{"compound": "Zr₂ZnIn", "space_group": "P4/mmm", "system": "(1 1 0) facet, 6.4 Å thin film", "method": "HSE06 hybrid DFT", "remark": "doubtful: it includes the strain energy of another functional's geometry", "specific surface energy [J/m^2]": 1.49}
{"compound": "La₃Bi₂Te", "space_group": "Immm", "system": "(0 1 0) facet, 9.8 Å thin film", "method": "DFT (PBEsol)", "specific surface energy [J/m^2]": 0.52}